Computed values

| formula | symmetry | theory | remark | formation energy from the elements [eV per atom] |
|---|---|---|---|---|
| PbCuAg₂ | Pmn2₁, #31 | r2SCAN meta-GGA | - | 0.16 |
| SnCu₂MgTe₄ | I-4, #82 | DFT (PBE) | - | -0.31 |
| V₃Ga₃As₈ | P-6, #174 | DFT-LDA | doubtful | 0.13 |
| Ta3NbNi8 | P3m1 | PET-OMat-S (machine-learned potential) | - | -0.22 |
| Cr5Mn5Ni2O16 | Cm | PBE+U | - | -2.07 |
| RuCuAl6 | P-6m2 | PET-OMat-S (machine-learned potential) | - | -0.26 |
| Sc2InAl2N5 | R-3m | DFT-LDA | - | -1.54 |
| CdHgS2 | R3m | DFT-LDA | doubtful: it includes the strain energy of another functional's geometry | -0.28 |
| SnHfCl₈ | P2, #3 | r2SCAN meta-GGA | doubtful: it includes the strain energy of another functional's geometry | -1.60 |
| rhenium diboride | Pmmn, #59 | DFT (PBE) | doubtful: it includes the strain energy of another functional's geometry | -0.36 |
| Ag2CuIn | Pmm2 | DFT (PBE) | - | 0.02 |
| Sn₂CuAg₃ | Immm, #71 | DFT (PBE) | - | 0.09 |
| ZrTiSi2 | Pmc21 | DFT (PBEsol) | - | -0.90 |
| Ni3Au3Sn2 | Amm2 | DFT (PBEsol) | - | -0.02 |
| ordered Na₀.₅Li₀.₅Ta₀.₅Nb₀.₅O₃ | R3, #146 | DFT (PBE) | - | -2.62 |
| PbSnSTe | R3m, #160 | DFT (PBEsol) | - | -0.40 |